r2SCAN+rVV10 gives the reaction Ge2H6(g) → Ge2H5* + H* (dissociative adsorption) at the two atoms of one dimer (bare Ge and bare Ge) on Cl-terminated Ge(001)-(2×1) except at the reaction site (2.56 nm² supercell) a d(Ge–Ge) at the TS (bond formed) of 3.10 Å, a d(H–Ge) at the TS (bond formed) of 1.62 Å, a R(Ge-H) in the transition-state geometry, bond broken of 1.97 Å and a lower bound on the imaginary vibrational wavenumber of the transition state of 203 1/cm.